r2SCAN-D4//ωB97X-D3(BJ) predicts that the gas-phase ligand-exchange reaction PtHCl(CO)2 + BH3 → PtH2(CO)2 + BH2Cl (remark: not checked against measurements) has a ΔHr(T = 298 K) of -58.1 kJ/mol.